DFT-r2SCAN predicts that an O atom (bonded to 3 In; 3.79 Å from the defect) at an O vacancy (charge 0; the missing O was bonded to 1 In and 2 Zn; nearest metals In at 1.7 Å, Zn at 1.7 Å, Zn at 2.9 Å, Ga at 3.1 Å and Ga at 3.3 Å) in underdense amorphous InGaZnO₄ of density 5.24 g/cm³ (remark: such values missed their lab check; a learned potential made the glass) has a ¹⁷O NMR quadrupolar coupling parameter C_Q of 4.81 MHz and an asymmetry parameter η of the electric field gradient tensor of 0.49.